Relaxed structures from a DFT study of B on Ga's site at the Ga core of the 90° Shockley partial in GaAs (F-43m)

They can include metastable forms and reference structures, such as a clean host or a free molecule. Learned potentials proposed many of the starting structures, and made any amorphous part.

The defect in the dipole's cell (As288BGa287), relaxed in r2SCAN:
576
Lattice="19.6274 -19.6999 0.0151 21.968 19.6999 -0.0305 0 0 16.0337" pbc="T T T"
As 20.461 -16.825 0.046
As 15.673 -13.545 0.029
As 22.617 -13.543 0.022
Ga 17.989 -12.721 0.028
Ga 24.887 -12.677 0.004
As 10.978 -10.265 0.032
As 17.962 -10.257 0.015
Ga 27.17 -9.48 0.002
Ga 13.308 -9.429 0.01
Ga 20.279 -9.439 0.008
As 20.316 -6.979 0
Ga 15.696 -6.163 0.001
Ga 29.463 -6.25 0.002
Ga 8.615 -6.096 0.029
As 36.188 -3.735 0.027
As 8.546 -3.617 0.038
Ga 3.821 -2.863 0.035
As 38.167 -0.43 0.013
Ga 1.131 0.416 0.049
Ga 14.377 0.656 0.003
As 35.432 2.806 0.025
As 7.612 2.905 0
As 14.213 3.03 -0.007
Ga 16.587 3.75 -0.005
Ga 37.736 3.688 0.018
As 30.601 6.095 0.022
As 16.679 6.182 -0.011
As 23.584 6.164 -0.012
Ga 32.943 6.936 0.017
Ga 18.99 6.992 -0.014
Ga 25.922 6.975 -0.006
As 19.009 9.439 -0.005
As 25.954 9.442 -0.002
Ga 14.426 10.232 0.01
Ga 21.314 10.266 -0.008
Ga 28.283 10.266 0.013
As 14.392 12.663 0.047
As 21.279 12.72 -0.005
As 28.265 12.741 0.004
Ga 16.664 13.525 0.001
Ga 23.584 13.544 -0.004
As 23.485 15.999 -0.005
Ga 18.824 16.817 0.002
Ga 22.754 -15.994 0.053
Ga 31.744 -3.004 0.103
As 3.483 -0.41 0.11
Ga 35.803 0.328 0.084
Ga 8.016 0.453 0.095
Ga 30.6 3.602 0.059
As 32.218 -0.689 0.424
As 12.225 -3.599 1.898
As 28.746 -0.483 1.933
Ga 24.329 0.42 1.92
Ga 10.958 0.758 1.898
As 16.983 -16.829 2.04
Ga 19.28 -15.995 2.039
As 19.167 -13.539 2.027
As 26.036 -13.486 1.995
Ga 14.464 -12.761 2.035
Ga 21.465 -12.716 2.022
As 14.461 -10.271 2.022
As 21.43 -10.261 2.011
As 28.316 -10.293 2.009
Ga 30.612 -9.498 1.995
Ga 9.813 -9.407 2.038
Ga 16.794 -9.446 2.021
Ga 23.728 -9.432 2.007
As 30.607 -7.078 1.99
As 16.836 -6.973 2.019
As 23.756 -6.983 1.998
As 9.82 -6.908 2.03
Ga 19.172 -6.16 2.006
Ga 26.063 -6.181 1.99
Ga 12.167 -6.09 1.966
As 5.044 -3.656 2.045
As 19.3 -3.697 2.004
As 26.15 -3.728 1.983
Ga 14.643 -2.876 1.967
Ga 21.641 -2.86 1.987
Ga 28.456 -2.936 1.978
Ga 35.092 -2.836 2.04
As 15.075 -0.423 2.024
As 21.962 -0.412 1.972
Ga 17.442 0.427 1.983
Ga 39.295 0.411 2.006
As 17.679 2.876 1.985
As 24.633 2.869 1.972
Ga 34.18 3.529 2.043
Ga 20.008 3.708 1.98
Ga 27.019 3.656 1.98
Ga 6.554 3.788 2.026
As 34.103 6.049 2.015
As 27.089 6.131 1.992
As 13.246 6.215 1.99
As 20.117 6.161 1.989
Ga 29.442 6.929 2.034
Ga 8.707 6.97 1.998
Ga 15.556 6.987 2.002
Ga 22.436 6.991 1.99
As 15.564 9.419 2.009
As 22.471 9.449 1.996
As 29.46 9.423 2.017
Ga 17.857 10.255 1.999
Ga 24.791 10.275 1.999
As 17.82 12.699 2
As 24.768 12.738 2.002
Ga 20.11 13.531 1.999
Ga 27.088 13.577 2.009
As 20.005 15.978 1.994
Ga 22.285 16.814 1.996
As 21.99 19.271 2.004
Ga 32.882 -6.232 2.081
As 32.854 -3.81 2.127
Ga 7.36 -2.77 2.079
As 34.641 -0.449 2.07
Ga 4.678 0.44 2.091
As 31.725 2.729 2.09
As 4.301 2.887 2.051
Ga 13.124 3.797 2.063
As 7.088 -0.301 2.223
As 10.749 3.166 2.181
Ga 31.059 0.322 2.266
As 11.753 -0.412 3.852
Ga 27.642 0.387 3.897
Ga 35.955 0.377 3.905
As 20.448 -16.827 4.041
Ga 22.732 -15.991 4.043
As 15.687 -13.54 4.034
As 22.615 -13.541 4.026
Ga 18 -12.718 4.029
Ga 24.898 -12.709 4.018
As 10.977 -10.271 4.037
As 17.97 -10.258 4.021
As 24.86 -10.267 4.007
Ga 27.157 -9.472 3.994
Ga 13.299 -9.407 4.019
Ga 20.284 -9.44 4.014
As 20.321 -6.982 4.006
As 27.159 -7.043 3.992
As 13.318 -6.912 4.002
Ga 29.467 -6.317 3.986
Ga 22.633 -6.153 4
Ga 15.671 -6.123 4.016
Ga 8.663 -6.026 4.043
As 29.47 -3.908 3.966
As 22.75 -3.699 3.991
As 36.234 -3.749 4.011
As 15.766 -3.646 4.019
Ga 3.79 -2.872 4.036
Ga 18.149 -2.858 3.998
Ga 25.069 -2.88 3.983
Ga 11.137 -2.831 3.957
As 3.472 -0.417 4.036
As 18.459 -0.407 4.03
As 25.335 -0.429 3.964
As 38.282 -0.433 4.045
Ga 1.145 0.418 4.021
Ga 20.831 0.428 3.983
As 28.151 2.815 4.005
As 35.46 2.827 4.039
As 14.278 2.898 3.989
As 21.131 2.876 3.982
As 7.817 3.132 4.015
Ga 16.587 3.711 3.998
Ga 23.48 3.702 3.975
Ga 37.759 3.699 4.012
B 9.79 3.896 4.005
As 9.821 6.01 3.971
As 16.675 6.155 4
As 23.589 6.164 3.989
Ga 32.943 6.928 4.015
Ga 12.081 6.961 3.998
Ga 18.981 6.98 3.995
Ga 25.927 6.983 3.99
As 12.1 9.397 3.993
As 19.006 9.428 3.997
As 25.966 9.455 3.999
Ga 14.41 10.196 4.016
Ga 21.309 10.259 4.001
Ga 28.299 10.292 4.012
As 14.406 12.63 4.038
As 21.273 12.711 4.003
As 28.3 12.78 4.01
Ga 16.677 13.508 4.01
Ga 23.575 13.536 4.004
As 23.465 15.989 4.003
Ga 18.869 16.811 4.01
As 8.676 -3.51 4.053
Ga 31.699 -3.035 4.145
Ga 14.041 0.461 4.058
Ga 30.594 3.569 4.087
As 30.601 6.072 4.058
Ga 8.106 0.681 4.304
As 31.226 -0.633 4.627
Ga 10.287 0.682 5.434
As 28.907 -0.607 5.73
As 10.783 3.093 5.705
Ga 28.446 -3 5.948
As 34.892 -0.455 5.933
Ga 19.284 -15.996 6.049
As 19.167 -13.539 6.037
As 26.032 -13.49 6.038
Ga 14.507 -12.712 6.034
Ga 21.467 -12.717 6.031
As 21.43 -10.262 6.021
As 28.315 -10.284 5.979
As 14.481 -10.24 6.022
Ga 30.607 -9.476 6.01
Ga 9.813 -9.407 6.039
Ga 16.809 -9.429 6.02
Ga 23.728 -9.434 6.009
As 16.846 -6.965 6.008
As 23.756 -6.986 6.004
As 30.608 -7.049 6.01
As 9.821 -6.909 6.043
Ga 19.178 -6.154 6.006
Ga 26.064 -6.193 5.995
Ga 12.166 -6.075 6.027
As 5.006 -3.689 6.034
As 19.301 -3.695 5.993
As 26.141 -3.748 5.989
As 12.223 -3.58 6.033
Ga 21.638 -2.862 5.99
Ga 35.104 -2.918 6.008
Ga 7.301 -2.785 6.034
Ga 14.63 -2.793 6.047
As 21.944 -0.413 5.981
Ga 24.271 0.437 5.968
Ga 39.375 0.425 6.026
As 4.28 2.887 6.01
As 17.684 2.869 5.999
As 24.609 2.881 5.987
Ga 20.008 3.7 5.991
Ga 26.981 3.692 5.977
Ga 34.263 3.679 6.037
Ga 6.546 3.779 6.009
Ga 13.13 3.764 5.95
As 34.155 6.147 6.024
As 13.253 6.192 5.985
As 20.117 6.157 5.997
As 27.075 6.156 6.001
Ga 8.704 6.973 5.954
Ga 15.554 6.986 6.006
Ga 22.436 6.982 5.995
Ga 29.427 6.955 6.031
As 15.569 9.419 6.016
As 22.468 9.439 6.003
As 29.454 9.44 6.021
Ga 17.866 10.243 6.002
Ga 24.786 10.259 6.005
As 17.837 12.683 6.002
As 24.755 12.72 6.008
Ga 20.123 13.531 6.013
Ga 27.069 13.552 6.01
As 20.026 15.98 6.015
Ga 22.306 16.822 6.018
As 22.076 19.286 6.038
As 16.984 -16.826 6.053
Ga 32.905 -6.267 6.057
As 32.882 -3.838 6.105
As 6.772 -0.359 6.091
Ga 4.481 0.425 6.077
Ga 17.313 0.427 6.051
As 31.93 2.803 6.111
As 14.92 -0.339 6.177
Ga 32.628 0.413 6.337
As 10.178 -0.348 7.687
Ga 27.875 0.407 7.831
Ga 10.808 -2.756 7.923
As 25.473 -0.418 7.904
Ga 35.946 0.371 7.938
Ga 9.845 3.813 7.883
Ga 22.753 -15.989 8.034
As 15.68 -13.537 8.046
As 22.624 -13.534 8.035
Ga 17.998 -12.717 8.04
Ga 24.895 -12.665 8.029
As 10.976 -10.257 8.049
As 17.966 -10.253 8.029
As 24.876 -10.227 8.015
Ga 13.308 -9.426 8.029
Ga 20.283 -9.435 8.024
Ga 27.185 -9.443 7.986
As 20.318 -6.975 8.014
As 27.206 -6.996 7.995
As 13.348 -6.946 8.008
Ga 29.51 -6.194 8.008
Ga 8.593 -6.109 8.044
Ga 15.695 -6.147 8.015
Ga 22.635 -6.148 8.006
As 36.235 -3.78 8.008
As 15.822 -3.686 8.002
As 22.755 -3.689 7.995
As 29.568 -3.742 7.992
As 8.503 -3.642 8.046
Ga 18.181 -2.869 8.002
Ga 25.079 -2.86 7.981
As 18.527 -0.423 7.987
As 38.262 -0.432 8.02
Ga 20.847 0.43 7.978
As 28.183 2.849 7.957
As 35.456 2.818 8.039
As 7.62 2.899 8.02
As 21.132 2.878 7.997
As 14.298 3.01 7.963
Ga 23.473 3.71 7.994
Ga 37.765 3.7 8.032
Ga 16.596 3.766 7.981
As 30.602 6.095 8.031
As 9.832 6.234 7.973
As 16.703 6.196 8.006
As 23.58 6.165 8.004
Ga 32.939 6.948 8.023
Ga 12.129 7.008 7.986
Ga 19.001 7.005 8.004
Ga 25.916 6.974 8.009
As 12.132 9.43 7.99
As 19.018 9.449 8.011
As 25.948 9.437 8.015
Ga 14.431 10.225 8.023
Ga 21.321 10.268 8.01
Ga 28.275 10.259 8.025
As 21.285 12.719 8.018
As 28.248 12.729 8.02
Ga 16.692 13.484 8.005
Ga 23.588 13.542 8.018
As 23.486 15.996 8.023
Ga 18.861 16.804 8.017
As 20.465 -16.822 8.05
Ga 3.818 -2.865 8.058
As 3.503 -0.41 8.139
Ga 1.17 0.422 8.099
Ga 7.888 0.425 8.105
Ga 30.603 3.601 8.059
As 14.407 12.656 8.054
Ga 31.888 -3.013 8.167
Ga 13.866 0.626 8.263
As 32.451 -0.624 8.641
Ga 11.639 0.641 9.345
As 34.7 -0.605 9.803
As 12.231 -3.551 9.881
As 28.754 -0.47 9.901
Ga 24.33 0.424 9.926
As 10.956 2.962 9.883
As 19.169 -13.536 10.044
As 26.039 -13.495 10.017
Ga 14.466 -12.756 10.049
Ga 21.469 -12.715 10.037
As 14.461 -10.267 10.04
As 21.436 -10.259 10.025
As 28.301 -10.241 10
Ga 30.611 -9.491 10.003
Ga 16.795 -9.446 10.035
Ga 23.735 -9.425 10.02
As 30.604 -7.072 10.004
As 16.837 -6.975 10.028
As 23.763 -6.975 10.01
As 9.825 -6.894 10.041
Ga 19.172 -6.159 10.019
Ga 26.073 -6.173 9.995
Ga 12.169 -6.046 9.972
As 19.301 -3.697 10.012
As 26.161 -3.718 9.985
Ga 35.108 -3.019 10.027
Ga 21.639 -2.857 9.997
Ga 28.47 -2.927 9.988
Ga 14.671 -2.812 9.981
As 15.219 -0.401 10.019
As 21.973 -0.41 9.97
Ga 17.502 0.428 10.011
Ga 39.291 0.423 10.046
As 4.241 2.875 10.041
As 17.688 2.883 9.987
As 24.63 2.872 9.988
Ga 34.158 3.556 10.032
Ga 20.003 3.713 9.998
Ga 27.015 3.658 9.995
Ga 6.481 3.769 9.995
Ga 13.194 3.848 9.957
As 27.088 6.133 10.007
As 34.098 6.065 10.022
As 20.123 6.165 10.008
As 13.27 6.257 10.004
Ga 29.439 6.939 10.042
Ga 8.687 7.038 9.966
Ga 15.574 7.007 10.009
Ga 22.438 6.991 10.011
As 15.582 9.435 10.024
As 22.471 9.448 10.017
As 29.461 9.431 10.028
Ga 17.872 10.262 10.019
Ga 24.789 10.27 10.02
As 17.83 12.705 10.027
As 24.764 12.731 10.025
Ga 20.119 13.534 10.022
Ga 27.081 13.566 10.031
As 20.011 15.983 10.027
Ga 22.292 16.82 10.025
As 21.994 19.278 10.048
As 16.998 -16.821 10.058
Ga 19.3 -15.99 10.054
Ga 9.814 -9.393 10.053
Ga 32.894 -6.297 10.101
As 5.033 -3.672 10.067
Ga 7.346 -2.793 10.1
Ga 4.669 0.431 10.131
As 31.703 2.76 10.114
As 32.859 -3.877 10.195
As 7.049 -0.338 10.256
Ga 31.026 0.366 10.342
As 11.76 -0.338 11.675
Ga 11.179 -2.74 11.944
Ga 27.657 0.378 11.905
As 14.277 2.891 11.945
Ga 9.836 3.841 11.932
As 22.613 -13.543 12.045
Ga 17.992 -12.728 12.046
Ga 24.896 -12.71 12.03
As 17.966 -10.266 12.036
As 24.857 -10.267 12.023
Ga 27.15 -9.465 12.009
Ga 13.297 -9.393 12.034
Ga 20.283 -9.446 12.03
As 20.32 -6.986 12.02
As 27.151 -7.038 12.008
As 13.316 -6.894 12.01
Ga 29.462 -6.326 12.007
Ga 22.633 -6.153 12.013
Ga 15.677 -6.131 12.026
As 29.452 -3.917 11.98
As 15.782 -3.662 12.017
As 22.748 -3.698 12
Ga 18.165 -2.862 12.015
Ga 25.068 -2.882 11.989
As 18.561 -0.418 12.026
As 25.341 -0.428 11.969
As 38.083 -0.429 11.983
Ga 14.06 0.432 11.971
Ga 20.898 0.429 12.006
Ga 35.683 0.394 11.996
As 28.147 2.815 12.02
As 35.419 2.848 12.03
As 21.132 2.881 12.003
As 7.574 3 12.02
Ga 16.575 3.708 11.991
Ga 23.481 3.704 11.998
Ga 37.757 3.686 12.024
As 16.679 6.156 12.011
As 23.594 6.165 12.009
As 9.84 6.259 11.955
Ga 32.939 6.935 12.033
Ga 12.131 7.041 12
Ga 18.982 6.984 12.011
Ga 25.932 6.982 12.011
As 19.008 9.433 12.022
As 12.128 9.457 12.01
As 25.971 9.454 12.018
Ga 14.439 10.211 12.035
Ga 21.311 10.262 12.021
Ga 28.303 10.295 12.028
As 21.273 12.715 12.028
As 28.309 12.783 12.026
Ga 16.681 13.51 12.038
Ga 23.576 13.538 12.026
As 23.467 15.992 12.03
Ga 18.84 16.82 12.024
As 20.445 -16.828 12.066
Ga 22.727 -15.992 12.061
As 15.672 -13.551 12.05
As 10.977 -10.263 12.051
Ga 8.674 -6.01 12.054
As 36.215 -3.744 12.071
As 8.706 -3.497 12.061
Ga 3.796 -2.874 12.062
As 3.484 -0.416 12.093
Ga 1.144 0.417 12.07
Ga 30.572 3.608 12.112
As 30.591 6.098 12.07
As 14.419 12.63 12.071
Ga 31.674 -3.046 12.185
Ga 8.068 0.615 12.339
As 31.144 -0.643 12.606
Ga 10.332 0.706 13.334
As 28.868 -0.64 13.758
Ga 13.189 3.761 13.919
As 26.037 -13.492 14.047
Ga 21.458 -12.728 14.05
As 21.424 -10.271 14.039
As 28.302 -10.252 14.013
As 14.478 -10.24 14.033
Ga 30.606 -9.477 14.032
Ga 16.808 -9.435 14.038
Ga 23.722 -9.441 14.026
As 30.593 -7.058 14.035
As 16.847 -6.971 14.023
As 23.743 -6.994 14.02
Ga 19.18 -6.159 14.024
Ga 26.053 -6.212 14.021
Ga 12.167 -6.054 14.037
As 26.11 -3.765 14.004
As 19.31 -3.7 14.012
As 12.217 -3.55 14.043
Ga 28.411 -3.038 13.971
Ga 21.65 -2.863 14.01
As 15.065 -0.415 14.019
As 21.975 -0.415 14.016
As 34.72 -0.448 14.039
Ga 17.443 0.433 14.018
Ga 24.304 0.429 13.998
Ga 39.222 0.409 14.021
As 17.663 2.882 14.016
As 24.614 2.877 14.007
As 10.91 3.002 13.965
Ga 20.002 3.705 14.012
Ga 26.985 3.686 14.003
Ga 6.491 3.776 14.038
As 34.149 6.141 14.038
As 13.254 6.193 13.993
As 20.117 6.159 14.015
As 27.079 6.152 14.021
Ga 8.693 7.022 13.973
Ga 15.554 6.987 14.011
Ga 22.438 6.982 14.014
As 15.572 9.42 14.041
As 22.469 9.439 14.022
As 29.457 9.446 14.04
Ga 17.863 10.254 14.025
Ga 24.789 10.259 14.023
As 17.825 12.699 14.039
As 24.759 12.719 14.026
Ga 20.11 13.543 14.029
Ga 27.075 13.548 14.026
As 20.002 15.996 14.033
Ga 22.285 16.829 14.032
As 21.973 19.287 14.03
As 16.965 -16.829 14.07
Ga 19.278 -16.005 14.072
As 19.155 -13.547 14.056
Ga 14.5 -12.715 14.054
Ga 9.817 -9.404 14.059
As 9.828 -6.902 14.057
Ga 32.889 -6.277 14.079
As 32.836 -3.862 14.136
As 5.02 -3.694 14.054
Ga 14.64 -2.867 14.051
Ga 35.038 -2.899 14.062
Ga 7.33 -2.821 14.05
Ga 4.525 0.428 14.126
As 31.889 2.837 14.115
As 4.244 2.882 14.056
Ga 34.231 3.67 14.07
Ga 29.427 6.962 14.058
As 6.833 -0.401 14.179
Ga 32.391 0.425 14.367
As 10.488 -0.26 15.788
As 25.492 -0.427 15.941
Ga 27.9 0.394 15.882
As 24.86 -10.244 16.034
As 27.17 -7.04 16.029
As 13.345 -6.947 16.018
Ga 22.633 -6.153 16.028
As 29.479 -3.826 16.009
As 15.828 -3.698 16.025
As 22.755 -3.693 16.019
Ga 18.191 -2.877 16.022
Ga 25.08 -2.867 16.01
Ga 10.866 -2.736 16
As 18.526 -0.428 16.018
Ga 20.858 0.426 16.009
As 28.186 2.842 15.981
As 21.131 2.875 16.013
Ga 23.477 3.708 16.012
Ga 9.816 3.843 16.007
As 9.829 6.252 15.986
Ga 12.133 6.999 16
As 12.132 9.422 16.011
